Computed values

compound	symmetry	case	method	remark	result	experiment
PtInGa	F-43m	(110) surface, 6.5 Å thick layer	DFT (PBEsol)	-	work function 4.5 eV	-
CuAs2	Pnnm	(100) surface, 9.5 Å film	PW91	doubtful: it includes the strain energy of another functional's geometry	surface energy 0.9 J/m²	-
In2Ga3P5	Imm2	(100) surface, 4.0 Å thick layer	WC	-	electron affinity 3.7 eV	-
Au2In3Sn	R3m	-	DFT (PBEsol)	-	lattice constant a 4.639 Å; lattice constant c 22.85 Å; density 10.03 g/cm³; mean distance to the nearest neighbour 2.832 Å; shortest distance between two atoms 2.819 Å	-
LiF	Fm-3m	(001) surface, 16.0 Å film	DFT (PBEsol)	-	electron affinity 0.7 eV	LiF (Fm-3m): electron affinity = 1 eV (nanostructure, 15 nm nanocrystalline film on Si(001), not epitaxial, (e)
HfTaNb2C4	Cmmm	point defect O_C (next to 2 Hf, 2 Nb and 2 Ta), O doping level: 6.25%	LAK	-	density of states within about 0.4 eV of the Fermi level 0.269 states/eV per atom	-
yttrium niobate (YNbO4)	P2/c	(001) surface, 10.5 Å thick layer	AM05	-	electron affinity 3.5 eV	-
ScTaFe	Fmmm	(110) surface, 9.0 Å thick layer	DFT (PBEsol)	doubtful	work function 3.8 eV	-
CSi2	P-3m1	(10-10) surface, 11.1 Å thick layer	rev-vdW-DF2	-	density of states within about 0.2 eV of the Fermi level 0.214 states/eV per atom	-
BiAs	C2/m	(100) surface, 7.2 Å film	vdW-DF-cx	doubtful: it includes the strain energy of another functional's geometry	surface energy 0.3 J/m²	-
Y3GaO6	R3	-	SevenNet-0 (machine-learned potential)	-	shear modulus (Hill average) 57.21 GPa; Young's modulus (Hill average) 151.2 GPa; highest zone-centre vibration of the computed cell 584.5 cm⁻¹; energy of mixing from Y2O3 and Ga2O3 in the R-3c structure 42.67 meV/atom; Poisson's ratio (Hill average) 0.321; longitudinal speed of sound in a polycrystal 6.403 km/s	-
InGa2N3	I-4m2	neutral N interstitial, under +2% of biaxial strain in the (001) plane (on the ordered crystal's own axes), 30-atom cell	DFT-LDA	-	net spin moment of the cell 0.926 μB; largest spin moment on one atom 0.370 μB	-
Ga4P2AsSb	R3m	(11-20) surface, 10.0 Å film	r2SCAN meta-GGA	doubtful: it includes the strain energy of another functional's geometry	surface energy 0.6 J/m²	-
Sb2SeTe2	R-3m	sheet, 1 layer	PBE+D3(BJ)	doubtful	ionization energy 4.9 eV	-
TiTaW2	Cmm2	(010) surface, 4.5 Å thick layer	DFT (PBE)	-	work function 4.6 eV	-
TiTaSi4	Amm2	point defect V_Ti^{×}, 30-atom supercell, referenced to the pure elements	MACE-MPA-0 (machine-learned potential)	-	formation energy 3.1 eV	-
Mg2ZnO3	P-3m1	Bi substituting for Mg, 1 in 8	r2SCAN meta-GGA	-	lattice constant a 3.100 Å; lattice constant c 7.502 Å; mean distance from the doped site to its 6 nearest neighbours 2.327 Å; change in volume per atom 10.27 %	-
δ′-niobium nitride	P6_3/mmc	point defect N_i^{×}, 36-atom supercell	WC	-	density of states within about 0.4 eV of the Fermi level 0.211 states/eV per atom	-
BaCu2As2	I4/mmm	(100) surface, 4.2 Å thick layer	rev-vdW-DF2	-	density of states within about 0.2 eV of the Fermi level 0.476 states/eV per atom	-
PbSi7	R3m	-	DFT-LDA	doubtful: it includes the strain energy of another functional's geometry	formation energy 0.2 eV per atom	-
beta-vanadium pentoxide	P2_1/m	-	PBE+D3(BJ)	-	mean spacing of the layers 7.225 Å	-
TiSnS4	C2/m	-	PBE+D3(BJ)	-	formation energy -0.9 eV per atom	-
Cs4Sb3As2P	Cm	-	DFT-LDA	-	hole mass (harmonic mean over directions) 0.453 m_e	-
Li2HfF6	P-31m	(10-10) surface, 8.6 Å film	DFT (PBE)	-	ionization energy 8.6 eV	-